Computed values

Calculations on the (11-20) surface of Ga2AlAs3 (space group P3m1) (10.1 Å film) with PBEsol yield a mean distance to the nearest neighbour of 2.448 Å, a distance between the film's outermost nuclei of 8.526 Å and a shortest distance between two atoms of 2.424 Å.
Calculations on the (001) surface of rock-salt ZrN (space group Fm-3m) (15.9 Å film) with MACE-MPA-0 (machine-learned potential) yield a surface energy of 1.4 J/m2.
With PBEsol0, we obtain for Ag(Sn) in ordered Sn0.5Ge0.5O2 (space group No. 113) (1/4 substitution) (remark: doubtful) a calculated widest gap near the Fermi level of 0.958 eV, a net spin moment of the cell of 0.000 μB and a largest spin moment on one atom of 0.000 μB.
With PBE, we obtain for the (11-20) face of ordered GaP0.5Sb0.5 (space group No. 156) (d_slab = 8.1 Å) an electron affinity of 3.7 eV.
With r2SCAN, we obtain for the (11-20) face of Cd2PCl (space group No. 156) (d_slab = 8.6 Å) a calculated band gap of 1.2 eV.
Calculations on AuIn2Sb2 (space group No. 13) with PBEsol yield a lattice constant a of 6.556 Å, a lattice constant b of 6.522 Å, a lattice constant c of 6.499 Å, a density of 9.119 g/cm³, a mean distance to the nearest neighbour of 2.850 Å and a β of the conventional cell of 118.6 °.
With PBEsol, we obtain for the (11-20) face of wurtzite CdS (d_slab = 6.2 Å) a mean distance to the nearest neighbour of 2.471 Å, a distance between the film's outermost nuclei of 4.397 Å and a shortest distance between two atoms of 2.441 Å.
Calculations on Fe6AlInC2 (space group Fm-3m) with PBEsol yield a lattice constant a of 7.521 Å.
Calculations on V(C)^{×} (4-fold site) in PbSi4C5 (space group No. 82) (30 atoms/cell) with PBE yield a net spin moment of the cell of 1.999 μB and a largest spin moment on one atom of 0.123 μB.
With r2SCAN+D4, we obtain for a 2D sheet of BeCl2 (space group No. 164) (3-layer stack) an ionization energy of 8.0 eV.
With PBEsol, we obtain for V(Si)^{×} (site 2 of 3) in a sheet of Si3H (32 atoms/cell) (remark: doubtful) a net spin moment of the cell of 0.204 μB and a largest spin moment on one atom of 0.013 μB.
With r2SCAN, we obtain for the (1 0 0) face of GeTiO4 (space group No. 113) (d_slab = 9.1 Å) a mean distance to the nearest neighbour of 1.850 Å, a distance between the film's outermost nuclei of 8.668 Å and a shortest distance between two atoms of 1.816 Å.
With PBEsol, we obtain for the (001) surface of alpha-TeO2 (space group P41212) (7.4 Å film) an electron affinity of 2.9 eV.
With r2SCAN, we obtain for Si(Al) (site 2 of 2) in Zn3Al2SnO8 (space group No. 8) (1/4 substitution) a calculated widest gap near the Fermi level of 2.047 eV and a calculated gap between filled and empty levels of 0.000 eV.
With PET-OMat-S (machine-learned potential), we obtain for the (100) surface of Co2PtAl (space group I4/mmm) (3.6 Å film) a surface energy of 2.0 J/m2.
Calculations on α-MoO3 (space group No. 62) with rev-vdW-DF2 yield a hole mass (harmonic mean over directions) of 1.663 m_e.
Calculations on ordered Sr0.5Ca0.5SnO3 (space group No. 121) with SevenNet-l3i5 (machine-learned potential) yield an energy of formation of -2.2 eV/atom.
With LDA, we obtain for Y2ScInAlN5 (space group No. 44) a hole mass (harmonic mean over directions) of 0.422 m_e.
With revPBE, we obtain for the (0 0 1) face of face-centered cubic Li (d_slab = 6.5 Å) a work function of 3.1 eV. Experimentally, Li (bcc, Im-3m) has a work function of 2.93 eV (298 K).
Calculations on the (0 0 1) face of HfOS (space group No. 198) (d_slab = 8.4 Å) with PBEsol yield an ionization energy of 5.1 eV.
With SevenNet-0 (machine-learned potential), we obtain for a neutral In-on-Ga antisite in InGaAl2O6 (space group R3) (40-atom cell, from the pure elements) a defect formation energy of 1.1 eV.
With PBEsol, we obtain for TiNiGe2 (space group Pmn21) a density of states within about 0.2 eV of the Fermi level of 0.426 states/eV per atom.
With RPBE, we obtain for Be3ZnSSe3 (space group No. 160) an energy of formation of -0.7 eV/atom.
With PET-MAD-S 1.6 (machine-learned potential), we obtain for PdPb2Sn2 (space group No. 13) a volume of 26 Å³/atom.